PBEsol predicts that S substituting for Ir at the coincidence interface of IrAl(110) with Ta-terminated WC-type TaN(0001) (one impurity atom per 1.14 nm², near-coincidence match of 9:16 surface cells, in-plane rotation 5.9°, misfit accommodated by straining TaN -0.4% and -4.2%) (remark: the same calculation in r2SCAN missed its lab check; an idealized interface, with no sites tried inside the TaN; the conductor would break within itself first) has a Rice-Wang change in the work of separation per solute atom (negative if embrittling) (solute on the TaN fracture surface) of -3.37 eV.
r2SCAN gives the 48 Zn atoms in amorphous In-Zn mixed oxide with a molar In-to-Zn ratio of 1:2 (no defects, quench #6) (remark: such values missed their lab check; a learned potential made the glass) a mean size of the quadrupole coupling C_Q of ⁶⁷Zn (over all) of 19.3 MHz, a mean size of the quadrupole coupling C_Q of ⁶⁷Zn (over the 42 bonded to 4 O) of 19.9 MHz and a mean size of the quadrupole coupling C_Q of ⁶⁷Zn (over the 6 bonded to 5 O) of 15.0 MHz.
HSE06 on r²SCAN geometries predicts that an O atom (bonded to 4 In at 2.09 to 2.39 Å) (the lower in coupling of 2 such) in amorphous In-Zn mixed oxide with a molar In-to-Zn ratio of 5:1 (no defects, quench #3) (remark: such values missed their lab check; a learned potential made the glass) has a quadrupole coupling C_Q of ¹⁷O of -2.16 MHz.
DD-PBE0 on HSE06 geometries gives a pair made of C replacing O and Nb replacing Hf in monoclinic hafnium oxide (charge +2, spin 1/2, on the O site with 3 Hf at a mean 2.08 Å, about C1 symmetry, nucleus: Hf with 7 O at 2.02 to 2.24 Å, 3.1 Å from the atom with the most spin) (remark: hardly checked against measurements for such a metal; the isotropic part lacks core polarization) an isotropic ¹⁷⁷Hf hyperfine coupling a of 29.9 MHz and an axial ¹⁷⁷Hf hyperfine coupling b (A∥ = a + 2b) of 2.12 MHz.
RPBE on r²SCAN geometries gives In substituting for Ta in amorphous Ru₃₇Ta₃₇N₂₆ (site-averaged) (remark: not checked against measurements; a learned potential made the glass; only 2 sites gave a value; sites were chosen for an easy hop of the host's atom) a barrier to hop into a neighbouring Ta vacancy of 0.44 eV.
optB88-vdW//rev-vdW-DF2 predicts that the decomposition of chemisorbed or physisorbed CH₃CH₂CCHCHCHCH to surface-bound CH₃CH₂CCHCCHCH and H on Co/Si-terminated CoSi₂(110) (remark: not checked against measurements) has a reaction energy (each species adsorbed separately) of -0.81 eV.
transition-state theory on HSE06-D3(BJ)//r²SCAN+rVV10 gives the reaction H(g) + CH3* → CH4(g) (abstraction by a radical) at a surface Si atom on otherwise H-covered 2×1 surface of 3C-SiC(001) (adjacent Si-H group, surface supercell of 1.52 nm²) (remark: r2SCAN+rVV10 missed its lab check on barriers; a higher saddle may lie on the way; the surface has already gained unpaired spins) a log10 of the rate constant of crossing the barrier in s⁻¹ (from the adsorbed state, 1100 °C) of 9.0 and a log10 of the rate constant of crossing the barrier in s⁻¹ (from the adsorbed state, 1350 °C) of 9.8.
r²SCAN with HSE06 band edges predicts that a Fe interstitial in ferroelectric lithium tantalate (remark: a lower state may be missing; the guest may have taken a host atom's site) has a zero phonon line (hole capture at charge +2) of 3.29 eV, a relaxation energy (hole capture at charge +2) of 0.93 eV, a mean phonon energy (hole capture at charge +2) of 69 meV, a lower bound on the Huang Rhys factor (hole capture at charge +2) of 13.5, a classical barrier to nonradiative capture (hole capture at charge +2) of 1.50 eV and an emission width at 300 K (hole capture at charge +2) of 0.64 eV.
ωB97X-D3(BJ) gives the gas-phase protolysis Rh(EtCp)(chd) + HCl → Rh(chd)Cl + EtCpH (EtCpH: 1-ethylcyclopentadiene, chd: 1,3-cyclohexadiene) a Rh-Cl distance (new bond in the first product) of 2.25 Å, a Rh-Cl Mayer bond order (new bond in the first product) of 0.84, a Hirshfeld charge on the Rh in the first product of 0.31 e, a H-C distance (new bond in the second product) of 1.11 Å and a H-C Mayer bond order (new bond in the second product) of 0.92.
harmonic transition-state theory on optB88-vdW//rev-vdW-DF2 gives SiHCl₃* → SiHCl₂* + Cl* on Co/Si-terminated CoSi(100) with 3.2 Me-amd per nm² (1.56 nm² cell, Me-amd: N,N'-dimethylacetamidinate) (remark: the same calculation in rev-vdW-DF2 missed its lab check on clean surfaces' barriers; the layer has a lower arrangement that the search missed; the barrier may be too low, as DFT didn't follow the whole path) a log10 of the forward rate constant in s⁻¹ (200 °C) of 8.1, a log10 of the forward rate constant in s⁻¹ (300 °C) of 9.0, a log10 of the forward rate constant in s⁻¹ (400 °C) of 9.7 and a log10 of the reaction probability per collision from the gas (300 °C, if the layer doesn't block it) of -1.0.
PBE0-D3(BJ)/SMD//B3LYP-D4 with 12 explicit outer waters gives the aqueous half-reaction [TiCl3(OH)(H2O)2] + e⁻ ⇌ [TiCl3(OH)(H2O)2]⁻ (remark: the method's mean absolute error on like measurements is 0.19 V) a standard reduction potential vs SHE of 0.08 V.
HISS gives a-InGaZnO (In:Ga:Zn = 1:4:1) with one O atom replaced by F (O site, d(Ga–O) = 1.83, 1.92, 2.15 Å in the defect-free cell) (remark: a learned potential made the glass; not checked against measurements; one site in one model) a Fermi level, counted upwards from the conduction band minimum, at which the ion takes two electrons and parts into a neutral O vacancy and a distant ion (charge +1) of -0.18 eV.
r²SCAN ΔSCF on r²SCAN+rVV10 geometries gives a surface O atom (bonded to Al, and to W of the adsorbate; 1.4 Å above the adsorbate-free surface's top heavy atom) beside reacted WOCl4 (split into Cl2OW (on Al and O) and 2 × Cl (on Al)) on bare α-Al2O3(0001) (coverage 0.73 per nm²) (remark: its lab check passed, but had no case like this; other products may be lower) an initial-state part of the O 1s shift (relative to the substrate's own line) of 1.91 eV.
r²SCAN with a full core hole gives an O atom (neighbours Ga at 1.91 Å (which has 4 O), Ga at 1.94 Å (5 O), Zn at 2.01 Å (4 O)) in amorphous InGaZnO_x (In/Ga/Zn molar ratio 1/3/2) (sample 8, generated by quenching, no defect introduced, smeared by 1 eV, energy axis anchored to the peak position measured for ZnO) (remark: such values missed their lab check; a learned potential made the glass) an onset of the O K-edge absorption (where the cross-section reaches 0.25 Mb) of 532.20 eV, a centroid of the O K-edge absorption (over 528 to 548 eV) of 538.37 eV, a peak energy of the O K-edge absorption (1st of 4 peaks) of 534.1 eV, a peak energy of the O K-edge absorption (2nd of 4 peaks) of 538.4 eV, a peak energy of the O K-edge absorption (3rd of 4 peaks) of 540.6 eV and a peak energy of the O K-edge absorption (4th of 4 peaks) of 544.7 eV.
PBEsol predicts that perovskite SrZrO3 with 2 N for O and 1 O vacancy in 8 formula units (lowest arrangement found, stress-free, space group P1, pseudocubic axes a ≤ b ≤ c) (remark: the same calculation in r2SCAN+rVV10 missed its lab check; the cell is polar, so this may be a frozen ferroelectric's response) has a soft-mode frequency along a of 220 cm-1, a soft-mode frequency along b of 97 cm-1, a soft-mode frequency along c of 38 cm-1, a soft-mode share of the ionic permittivity along a of 0.16, a soft-mode share of the ionic permittivity along b of 0.13 and a soft-mode share of the ionic permittivity along c of 0.17.
HSE06-D3(BJ)//r²SCAN+rVV10 predicts that the ligand transfer F* + TiCl4 → Cl* + TiFCl3, which hands Cl to a top Ga atom (originally bonded to 3 N and 3 F) on GaN(0001), with three F for every four top Ga atoms (1.40 nm² cell) (remark: not checked against measurements; the polar slab has an unscreened field) has an energy of the most strongly bound state found (relative to the separated reactants) of -3.62 eV.
DD-PBE0 on HSE06 geometries predicts that Hg replacing Si in zinc blende SiGe (chemically ordered alloy, net charge 0, total spin 1, point group approx. C3v) (remark: the ground state is unsure) has a net spin on all the Ge atoms of 1.16 electrons, a net spin on all the Hg atoms of 0.20 electrons and a net spin on all the Si atoms of 0.64 electrons.
LAK on r²SCAN geometries predicts that an In atom (with a share of the trapped electrons; neighbours O at 2.15, 2.15, 2.22, 2.23 and 2.50 Å; nearest metal In at 2.98 Å; 2.0 Å from the defect) at an O vacancy with one H 4.1 Å away (charge -1; as H on metal; the missing O was bonded to 2 Ga and 1 Zn; the metals nearest to the vacant site are In at 2.0 Å, In at 2.1 Å, In at 2.4 Å, Ga at 2.8 Å and Ga at 3.5 Å) in InGaZnO₄ in the amorphous state (remark: such values missed their lab check, which had only other elements; a learned potential made the glass; it may ionize in a larger cell; metals trap two of the electrons, and in HSE06 such forms are almost never as stable as charge +1) has a quadrupole coupling C_Q of ¹¹⁵In of 160 MHz and a field-gradient asymmetry η of 0.72.
r²SCAN+rVV10 predicts that a wurtzite-structured Al₀.₇₅Y₀.₂₅N(0001) thin film with zirconium (0001) top and bottom electrodes shorted together (8 cation planes thick, ordered alloy with zigzag chains of the rarer cation, hcp Zr strained to fit the film, single domain, at the interface that the polarization points toward) (remark: not checked against measurements; an interface reacted) has an areal density of contacts from the film's Y to the electrode's Zr of 10.7 per nm², a shortest length of contacts from the film's Y to the electrode's Zr of 3.25 Å and a mean length of contacts from the film's Y to the electrode's Zr of 3.60 Å.
PBEsol predicts that a single adatom of Nb at a step of type A (square microfacet) on Os(0001) (remark: the same calculation in r2SCAN+rVV10 missed its lab check on metal adatoms) has an adsorption energy at the step's foot, from the free atom (negative if bound) of -8.999 eV.
PBEsol at r²SCAN's lattice gives a pair made of Al replacing Ga and the O self-interstitial in beta-gallium oxide (C2/m) (+1 charge state, on 6-fold gallium and 3-fold oxygen sites, in C1 symmetry) a bond length O-O (at the defect) of 1.343 Å and a mean distance from Al to 4 O neighbours (for the defect's Al) of 1.884 Å.
r²SCAN+rVV10 on rev-vdW-DF2 geometries predicts that an ordered monolayer of the thiol C2H6S (R-SH → RS* + ½ H2, R = ethyl) on bare Al(111) (4.84 molecules per nm², 1 per cell) (remark: this kind of calculation missed its lab check; such changes were mostly too negative; a thicker slab binds a little more weakly) has a change in work function on coating of -1.04 eV.
optB86b-vdW gives an antiparallel bilayer of GaSe-type AlS on PtS2 in AbC AccA stacking (sites lettered from the bottom, anions in capitals, strained to a common lattice) (remark: not checked against measurements) an interlayer spacing between the facing atomic planes of 3.012 Å, an electrostatic potential step (vacuum above minus below) of 240.0 mV, an interlayer shear mode of rigid layers of 21.3 cm-1 and an interlayer breathing mode of rigid layers of 34.7 cm-1.
LAK on r²SCAN geometries predicts that an O atom (bonded to 2 In and 2 Zn; 3.62 Å from the defect) at an O vacancy with one H 4.1 Å away (charge -1; as H on metal; the missing O was bonded to 2 In and 2 Zn; the metals nearest to the vacant site are Zn at 1.6 Å, In at 1.8 Å, In at 2.5 Å, In at 3.1 Å and Zn at 3.3 Å) in amorphous In-Zn mixed oxide with a molar In-to-Zn ratio of 1:1 (remark: such values missed their lab check; a learned potential made the glass; metals trap two of the electrons, and in HSE06 such forms are almost never as stable as charge +1) has a quadrupole coupling C_Q of ¹⁷O of 1.75 MHz.
ωB97M-V//ωB97X-D3(BJ) predicts that the gas-phase dissociation SnCl3(hfac)⁻ → SnCl2(hfac)⁻ + Cl (hfac: hexafluoroacetylacetonato) (remark: not checked against measurements) has a dissociation energy at 0 K of 2.01 eV.
r²SCAN on r²SCAN+rVV10 geometries predicts that the reaction Si-O + HCl → Si-Cl + H-O of one molecule with one Si-O bond in BPSG with an atomic ratio B:P:Si = 3:2:14 (modeled as Si₂₈B₆P₄O₇₅) (one representative site, d(Si–O) = 1.61 Å, ∠Si–O–Si = 147°, attacked Si bound to 4 O, leaving O to 2 Si) (remark: barely checked against measurements; the glass is a bond-switching model; probably about 0.2 eV too low, to judge by coupled cluster on molecules; the highest of 2 saddles) has a transition-state energy (relative to the free gas and the empty glass) of 1.81 eV and an activation barrier (from the molecule's lowest state beside the bond) of 1.96 eV.
optB88-vdW on rev-vdW-DF2 geometries predicts that an ordered monolayer of the thiol C6H5F9S (R-SH → RS* + ½ H2, R = 1H,1H,2H,2H-perfluorohexyl) on Ru(0001) (clean surface) (1-molecule cell, 2.65 molecules/nm²) (remark: this kind of calculation missed its lab check; such changes were mostly too negative; noisy by about 0.05 eV) has a change in work function on coating of -0.28 eV.
RPBE predicts that a single Nb adatom at a close-packed step on the W(110) surface (remark: the same calculation in r2SCAN+rVV10 missed its lab check on barriers) has a hopping barrier on the upper terrace of 0.647 eV, a hopping barrier along the step's foot of 0.681 eV, a barrier for descending the step by a hop, from its upper edge of 1.813 eV, a Ehrlich-Schwoebel barrier by a hop (descent saddle less terrace saddle) of 1.619 eV, a barrier for descending the step by exchange, from its upper edge of 1.356 eV and a Ehrlich-Schwoebel barrier by exchange (descent saddle less terrace saddle) of 1.162 eV.
B3LYP-D4/C-PCM predicts that the intermediate in the aqueous cleavage of the Si-O bond of Si(OH)F2-OSiH3 (a cluster model of SiO2) by OH⁻ (1 further explicit water, etchant at 1 mol/L, associative path; at this point: adduct) has a Si-O distance (bond to the leaving group) of 1.671 Å.
HSE06 on r²SCAN geometries predicts that an O atom (bonded to 1 In and 3 Ga; 3.96 Å from the defect) at interstitial H (charge +1; as a hydroxyl; nearest metals Ga at 2.3 Å, Ga at 2.6 Å, In at 2.6 Å, In at 3.0 Å and Ga at 3.0 Å) in amorphous InGaZnO_x (In/Ga/Zn molar ratio 2/3/1) (remark: such values missed their lab check; a learned potential made the glass) has a quadrupole coupling C_Q of ¹⁷O of 2.36 MHz.
RPBE//r²SCAN+rVV10 predicts that F-adsorbed Rh(111) (θ = 1.3 F/nm², initially adsorbate-free surface) (0.75 nm² slab cell) (remark: its electronic state is in doubt; r2SCAN+rVV10 missed its lab check on level shifts; r2SCAN+rVV10's magnetism here may be an artefact) has a work function of 5.19 eV and a change in work function from the unmodified surface of 0.20 eV.
HSE06-D3(BJ)//r²SCAN+rVV10 with a ωB97M-V cluster correction gives the reaction O-SiH2(NHtBu)* + NH3 → O-SiH(NH2)(NHtBu)* + H2 (co-reactant's ligand exchange; following O-H* + SiH2(NHtBu)2 → O-SiH2(NHtBu)* + tBuNH2; the grafted Si is bonded to one O of the surface) on α-cristobalite SiO₂(101) with a single-silanol surface concentration of 4.9 × 10¹⁴ cm⁻² (A_cell = 1.63 nm²) (remark: r2SCAN+rVV10 missed its lab check on barriers; a higher saddle may lie on the way) an activation barrier (from the adsorbed state) of 1.76 eV and a transition-state energy (relative to the separated reactants) of 1.07 eV.